{"formula": "hexagonal RuRh3(0001) surface", "sg": "P63/mmc", "case": "t_film = 8.6 Å", "xc": "r2SCAN+SOC", "D(E) averaged from about 0.2 eV below to about 0.2 eV above E_F [states/eV per atom]": 1.470}
{"formula": "trigonal GaAl3P2As2(11-20) surface", "sg": "P3m1", "case": "t_film = 7.9 Å", "xc": "r2SCAN", "theoretical bandgap energy [eV]": 2.09}
{"formula": "Hf3Ti7Ga3Sb3", "sg": "P-62m", "case": "neutral Sb interstitial, 32-atom cell", "xc": "r2SCAN", "greatest distance moved by any host atom [Å]": 0.327}
{"formula": "tetragonal Cu4ZrS4(001) surface", "sg": "I-42m", "case": "t_film = 16.0 Å", "xc": "r2SCAN", "VBM depth below vacuum [eV]": 5.98}
{"formula": "hexagonal Co4NiPd3", "sg": "P-6m2", "xc": "PET-OMat-S (machine-learned potential)", "elastic stiffness constant C44 [GPa]": 62.81, "maximum zone-centre phonon frequency ω_max of the modelled cell [cm-1]": 282.1, "mixing energy relative to CoNi and CoPd in the P-6m2 structure [meV per atom]": 11.70, "Poisson's ratio ν_H in the Hill approximation": 0.320, "longitudinal sound velocity v_l (polycrystalline) [km s⁻¹]": 5.189, "isotropic aggregate V_S [km s⁻¹]": 2.668}
{"formula": "AgInSn", "sg": "P2/m", "xc": "r2SCAN", "remark": "doubtful", "D(E) averaged from about 0.2 eV below to about 0.2 eV above E_F [states/eV per atom]": 0.393}
{"formula": "orthorhombic NbRhNi2(001) surface", "sg": "Pmmn", "case": "t_film = 13.8 Å", "xc": "HSE06", "remark": "doubtful: it includes the strain energy of another functional's geometry", "E_surf [J m-2]": 2.79}
{"formula": "orthorhombic Ag3Au3Cu", "sg": "Imm2", "xc": "r2SCAN+SOC", "remark": "doubtful: it includes the strain energy of another functional's geometry", "E_f [eV/atom]": -0.03}
{"formula": "trigonal PbAl2ZrO6(11-20) surface", "sg": "P-3m1", "case": "t_film = 3.4 Å", "xc": "HISS+SOC", "VBM depth below vacuum [eV]": 6.14}
{"formula": "Li2CaPbCl6", "sg": "R3", "case": "Cd substituting for Li (site 2 of 2), 1 in 8", "xc": "PBEsol", "cell spin magnetic moment [μB]": 1, "highest spin magnetic moment among all atomic sites [μB]": 0.252}
{"formula": "tetragonal NbV5W4(110) surface", "sg": "P4/mmm", "case": "t_film = 6.5 Å", "xc": "PBEsol", "theoretical bandgap energy [eV]": 0.00}
{"formula": "ZrPtIn", "sg": "F-43m", "xc": "PBEsol", "D(E) averaged from about 0.2 eV below to about 0.2 eV above E_F [states/eV per atom]": 1.931, "Fermi velocity averaged over the Fermi surface [10⁵ m/s]": 1.622}
{"formula": "orthorhombic Ca2Pt4GaSi3", "sg": "C222", "case": "In_Si defect (5-fold site), 1 of 9 replaced", "xc": "r2SCAN", "D(E) averaged from about 0.4 eV below to about 0.4 eV above E_F [states/eV per atom]": 0.413}
{"formula": "tetragonal NaBGeO4", "sg": "I-4", "case": "Pb_Na defect, 1 of 8 replaced", "xc": "r2SCAN", "substitution energy E_sub [eV]": 5.34}
{"formula": "rock-salt TmAs(110) surface", "case": "t_film = 6.1 Å", "xc": "LDA", "remark": "doubtful: it includes the strain energy of another functional's geometry", "E_surf [J m-2]": 1.35}
{"formula": "TiFeNiAl", "sg": "F-43m", "case": "neutral Fe vacancy, 32-atom cell, from the pure elements", "xc": "BLYP", "remark": "doubtful: it includes the strain energy of another functional's geometry", "formation enthalpy [eV]": 0.08}
{"formula": "Ca2Ru2O7", "sg": "Fd-3m", "case": "Re substituting for Ru, 1 in 8", "xc": "r2SCAN", "remark": "doubtful: two programs disagree under PBEsol", "D(E) averaged from about 0.4 eV below to about 0.4 eV above E_F [states/eV per atom]": 0.277, "cell spin magnetic moment [μB]": 2.994, "highest spin magnetic moment among all atomic sites [μB]": 1.486}
{"formula": "trigonal HgZn2S3", "sg": "P3m1", "xc": "PET-OMat-S+D3(BJ) (machine-learned potential)", "elastic stiffness constant C44 [GPa]": 24.17, "Poisson's ratio ν_H in the Hill approximation": 0.331, "longitudinal sound velocity v_l (polycrystalline) [km s⁻¹]": 4.308, "isotropic aggregate V_S [km s⁻¹]": 2.167, "Θ_D (elastic) [K]": 260.4}
{"formula": "Mg4NiCu", "sg": "P4/mcc", "case": "(101) surface, 4.0 Å film", "xc": "PBEsol", "workfunction [eV]": 3.52}
{"formula": "hexagonal ScAg3Zn2", "sg": "P63/mmc", "xc": "SevenNet-0 (machine-learned potential)", "softest optical mode frequency at q = 0 (negative if unstable) [cm-1]": 27.16}
{"formula": "tetragonal V2Mn3Al", "sg": "P4/mmm", "xc": "WC", "remark": "doubtful: it includes the strain energy of another functional's geometry", "E_f [eV/atom]": -0.17}
{"formula": "tetragonal LaPd2SbP", "sg": "P4/nmm", "xc": "r2SCAN", "length of lattice vector a [Å]": 4.520, "cell length c [Å]": 10.04, "volumetric mass density [g/cm^3]": 8.163, "nearest-neighbor distance averaged over all atoms [Å]": 2.690, "minimum atomic pair distance r_min [Å]": 2.451}
{"formula": "TiNiPdSiGe", "sg": "Imm2", "xc": "r2SCAN", "D(E) averaged from about 0.4 eV below to about 0.4 eV above E_F [states/eV per atom]": 0.593, "mixing energy relative to TiNi2SiGe and TiPd2SiGe in the I4mm structure [meV per atom]": 25.55}
{"formula": "triclinic MnIr2Ni6", "sg": "P-1", "xc": "PBEsol+DMFT", "remark": "not the ground state", "largest long-lived d-shell local moment in the paramagnetic state [μB]": 3.260, "max. instantaneous d moment [μB]": 3.489}
{"formula": "Au2Sn3", "sg": "P63/mmc", "case": "(0001) surface, 19.7 Å film", "xc": "HSE06", "theoretical bandgap energy [eV]": 0.00}
{"formula": "triclinic BaSnNb2O8", "sg": "P-1", "case": "neutral V_O defect (site 2 of 3), supercell of 36 atoms", "xc": "RS-DDH", "theoretical widest gap in the density of states around E_F [eV]": 3.558, "theoretical highest occupied to lowest unoccupied eigenvalue gap [eV]": 3.417}
{"formula": "Mg2CeSi2", "sg": "P4/mmm", "case": "Sr substituting for Ce, 25% Sr", "xc": "v2-sregTM", "D(E) averaged from about 0.4 eV below to about 0.4 eV above E_F [states/eV per atom]": 0.774, "spin polarization ratio near the Fermi energy [%]": 50.02, "cell spin magnetic moment [μB]": 2.788, "highest spin magnetic moment among all atomic sites [μB]": 0.847}
{"formula": "rhombohedral Na2ZrTeO6(11-20) surface", "sg": "R-3", "case": "t_film = 5.5 Å", "xc": "r2SCAN", "E_surf [J m-2]": 1.20}
{"formula": "orthorhombic Sr2AuGe3", "sg": "Fmmm", "case": "neutral V_Ge defect (site 2 of 2), 24-atom cell, chemical potentials of the pure elements", "xc": "r2SCAN+SOC", "remark": "doubtful: it includes the strain energy of another functional's geometry", "formation enthalpy [eV]": 1.57}
{"formula": "orthorhombic TiS5", "sg": "Cmcm", "xc": "MACE-MPA-0+D3(BJ) (machine-learned potential)", "softest optical mode frequency at q = 0 (negative if unstable) [cm-1]": -65.87}
{"formula": "orthorhombic WMo2Si6(001) surface", "sg": "Fmmm", "case": "t_film = 20.3 Å", "xc": "r2SCAN", "workfunction [eV]": 4.04}
{"formula": "monoclinic Cd5SSe4", "sg": "Cm", "case": "Ga_Cd defect (site 1 of 5), 1 of 15 replaced", "xc": "r2SCAN+rVV10", "theoretical widest gap in the density of states around E_F [eV]": 0.938, "theoretical highest occupied to lowest unoccupied eigenvalue gap [eV]": 0.000}